First-principles data

crystal & space group & case & method & remark & result \\
\hline
chromium at the Mo(110)//bcc Ta(110) coincidence interphase boundary & - & one solute atom per 0.63 nm², matched at 9:8 surface cells, rotated by 19.5°, Ta strained by 1.1% and 1.1% & r²SCAN & this method missed its lab check; an idealized interface, with no sites tried inside the Ta; an atom of the conductor has entered the other material & Rice-Wang change in the work of separation per solute atom (negative if embrittling) (solute on the Mo fracture surface) -0.70 eV; change in the work of separation per area (solute on the Mo fracture surface) -0.18 J/m² \\
amorphous In-Zn-O with In:Zn = 1:1 & - & In atom (bonded to 5 O and 1 H; to 6 O without the defect; 1.98 Å from the defect) at interstitial H (charge -1; as H on metal; nearest metals In at 1.9 Å, In at 2.0 Å, In at 2.6 Å, In at 3.2 Å and In at 3.5 Å) & r²SCAN & not checked against measurements; a learned potential made the glass; usually not the lowest form at this charge; without the cell's charged background, about 0.2 eV higher per unit of positive charge; with the core hole its sign may differ & initial-state In 1s binding-energy shift (relative to its element's mean in the defect-free film) -0.04 eV; initial-state In 1s binding-energy shift (relative to the same atom without the defect) -0.02 eV \\
beta-Ga2O3 & C2/m & K on Ga's site, charge +1, spin 3/2, on the Ga site with 4 O at a mean 1.84 Å, about C1 symmetry, nucleus: K with 6 O at 2.22 to 3.22 Å, part of the defect, 2.22 Å from the atom with the most spin & HSE06 & a lower, rearranged state exists; the isotropic part lacks core polarization & principal ³⁹K hyperfine value (smallest in size) 6.55 MHz; principal ³⁹K hyperfine value (middle in size) 7.71 MHz; principal ³⁹K hyperfine value (largest in size) 13.3 MHz \\
amorphous SrTiO3 & - & reaction Sr-O + HF → Sr-F + H-O of one molecule with one Sr-O bond, at one 2.54 Å bond picked for a low product, with the attacked Sr bonded to 7 O, and the leaving O to 1 Ti and 3 Sr at angles of 100°, 104° and 146° to the bond, in the product & r2SCAN+rVV10 & a learned potential made the glass; other bonds change too; the molecule falls apart with no barrier; the attacked bond doesn't fully break & Bader charge of the attacked Sr 1.64 e; Bader charge of the leaving O -1.33 e; Bader charge of the molecule's F -0.84 e; Bader charge of the transferred H 0.63 e \\
reconstructed amorphous Al2O3 with OH, then OH replaced by Br at 0.9 per nm² & - & recoil ejection of Br from the surface, kick along the outward normal to the Br atom, which has 1 Br-Al bond to the surface and lies 0.55 Å below the highest atom, 1.11 nm² cell at 0 K, one trajectory after a recoil of 6.992 eV & r2SCAN molecular dynamics & the fragment may still share charge with the slab where its flight was stopped; a learned potential made the glass & gain in potential energy (at 13.3 fs) 0.64 eV; gain in potential energy (at 26.8 fs) 1.55 eV; gain in potential energy (at 40.3 fs) 2.36 eV; gain in potential energy (at 56.8 fs) 3.12 eV; gain in potential energy (at 73.3 fs) 3.64 eV; gain in potential energy (at 92.8 fs) 4.02 eV \\
GaN(10-10), with one NH2 on each top Ga and one H on each top N, after adsorbing 4.1 HCl per nm² & - & removal of one surface atom as GaCl3(g), 0.99 nm² cell & RPBE//r2SCAN+rVV10 & not checked against measurements; an upper bound & removal energy (at the easiest site found, with any ligands taken from the surface) 2.11 eV \\
amorphous In-Zn-O with In:Zn = 2:1 & - & In atom (bonded to 5 O; 3.76 Å from the defect) at interstitial H (charge -1; as H on metal; nearest metals In at 1.8 Å, In at 1.8 Å, In at 3.2 Å, In at 3.5 Å and In at 3.6 Å) & r²SCAN & not checked against measurements; a learned potential made the glass; usually not the lowest form at this charge; includes a lasting rearrangement of the glass; without the cell's charged background, about 0.2 eV higher per unit of positive charge; with the core hole its sign may differ & initial-state In 1s binding-energy shift (relative to its element's mean in the defect-free film) -0.36 eV; initial-state In 1s binding-energy shift (relative to the same atom without the defect) -0.10 eV \\
bare monoclinic ZrO2(-111) & - & one impact of a neutral 25 eV Ar atom, incident along the normal, aimed at a point 0.1 Å from the highest Zr atom, on a line that passes 1.71 Å from O at the top and 0.10 Å from Zr 0.9 Å below the top, slab at 0 K, depths below the host's highest atom, negative above it & r2SCAN molecular dynamics & one trajectory, not a mean & distance from the projectile to its nearest atom (at 1.2 fs) 3.91 Å; distance from the projectile to its nearest atom (at 7.1 fs) 3.34 Å; distance from the projectile to its nearest atom (at 13 fs) 2.80 Å; distance from the projectile to its nearest atom (at 18.9 fs) 2.34 Å; distance from the projectile to its nearest atom (at 24.9 fs) 1.86 Å; distance from the projectile to its nearest atom (at 30.2 fs) 1.60 Å \\
SiO2(101) (α-cristobalite, 4.9 single silanols/nm²) & - & band of the torsion of OH bonded to Si (mixed with the torsion of OH bonded to Ge; one mode per cell) at the reacting site before the step Ge-O-H* + Hf(NMe2)4 → Ge-O-Hf(NMe2)3* + HNMe2 (earlier: GeCl4 binds at O-H and loses Cl as HCl, then H2O replaces the grafted group's Cl with OH, releasing HCl (three times)), 1.6 nm² cell & PBEsol & not checked against measurements; less sure, as it couples to atoms that were held; rough, from few k-points & infrared intensity (per cell, summed over both in-plane directions) 65 km/mol \\
the aqueous cleavage of the Si-Si bond of SiF3-SiH2CH3 (a cluster model of carbon-doped silicon) by OH⁻ & - & 3 further explicit waters, etchant at 1 mol/L, associative path & r2SCAN-D4/SMD//B3LYP-D4 & this method missed its lab check & Gibbs energy of the first transition state relative to the separated reactants (Si-O forms and 2 H transfers, 25 °C) 29.2 kJ/mol; Gibbs energy of the first intermediate relative to the separated reactants (adduct, 25 °C) -58.7 kJ/mol; Gibbs energy of the second transition state relative to the separated reactants (Si-Si breaks, 25 °C) 31.3 kJ/mol; Gibbs energy of the second intermediate relative to the separated reactants (with the bond broken and a new group on the center, 25 °C) 13.3 kJ/mol; Gibbs energy of the third transition state relative to the separated reactants (2 H transfers, 25 °C) 13.7 kJ/mol; Gibbs energy of the product complex relative to the separated reactants (25 °C) -168.9 kJ/mol \\
reaction Co(iPr-dad)2* → Co(CH3CH(CH3)NCHCNCH(CH3)CH3)(iPr-dad)* + H* on Co/Si-terminated CoSi(100) precovered with 0.6 iPr-dad per nm² & - & 1.56 nm² cell, iPr-dad: 1,4-diisopropyl-1,4-diazabutadiene & optB88-vdW//rev-vdW-DF2 & the same calculation in rev-vdW-DF2 missed its lab check on clean surfaces' barriers; any barrier to entering the layer is left out & energy of the transition state relative to the gas-phase reactant -1.63 eV \\
H-passivated Ge(110), one H per top Ge, with 26.5 nm⁻² O added by adsorption & - & reaction 1/2 O2(g) → O(surface), 1.36 nm² cell & RPBE//r2SCAN+rVV10 & r2SCAN+rVV10 missed its lab check on metals; a rebuilt layer, which a real surface needn't reach & mean reaction energy (from zero up to this coverage) -2.15 eV; mean reaction energy (from 17.7 per nm² up to this coverage) -2.03 eV \\
4H-CSi & - & Al–Al complex (Al_{Si}–Al_{Si}), 4H polytype, charge -1, spin 1/2, on the hexagonal site of Si and the hexagonal site of Si, about Cs symmetry, nucleus: C with 4 Si at 1.88 to 1.89 Å, 3.0 Å from the atom with the most spin, mean of 2 alike & r2SCAN on HSE06 geometries & in a test radical the isotropic part was over 25% off the all-electron value & isotropic ¹³C hyperfine coupling a 2.92 MHz; axial ¹³C hyperfine coupling b (A∥ = a + 2b) 2.58 MHz \\
fluorinated monoclinic HfO2(-111), with 18.3 F per nm² & - & one impact of a neutral 25 eV Ar atom, incident at 55° from the normal, on a line that passes 1.85 Å from F 1.2 Å above the top and 0.91 Å from F 0.9 Å above the top, slab at 0 K, depths below the host's highest atom, negative above it & r2SCAN molecular dynamics & the total energy wasn't well conserved; one trajectory, not a mean & kinetic energy of the slab (at 36.8 fs) 0.32 eV; kinetic energy of the slab (at 42.9 fs) 0.86 eV; kinetic energy of the slab (at 57.5 fs) 6.02 eV; kinetic energy of the slab (at 66.9 fs) 6.35 eV; kinetic energy of the slab (at 80.7 fs) 13.24 eV; kinetic energy of the slab (at 130.1 fs) 8.09 eV \\
C on Si's site with added H near the interface of SiO2 on the polar faces of 4H-SiC & - & 1.4 Å into the 4H-SiC from interface 2, the C face, (000-1), of 4H-SiC against SiO2 & HSE06 & one site in one model; this method missed its lab check & isotropic C-13 hyperfine coupling of the atom with the most spin (charge state 0) 101.8 MHz \\
HfAl2O5 (amorphous) & - & reaction Al-O + H2 → Al-H + H-O of one molecule with one Al-O bond, at one 1.66 Å bond picked for a low transition state, with the attacked Al bonded to 4 O, and the leaving O to 2 Al at an angle of 139° to the bond & r2SCAN+rVV10 & this method missed its lab check on reaction energies; a learned potential made the glass; other bonds change too; the search is unsure in glasses with a metal; the attacked bond doesn't fully break & reaction energy (from the free gas and the empty glass, negative if favourable) 1.00 eV \\